Computed values

1. transition state of the gas-phase ligand exchange Sc(Me-amd)Cp2 + Si2H6 → ScHCp2 + CH3NC(CH3)N(CH3)SiH2SiH3, singlet path, step 1 of 2; Me-amd: N,N'-dimethylacetamidinate: ωB97X-D3(BJ) Sc-N distance (bond that the reaction breaks) 2.18 Å, Sc-N Mayer bond order (bond that the reaction breaks) 0.84, Si-H distance (bond that the reaction breaks) 1.51 Å, Si-H Mayer bond order (bond that the reaction breaks) 0.72, Sc-H distance (bond that the reaction forms) 2.08 Å, Sc-H Mayer bond order (bond that the reaction forms) 0.22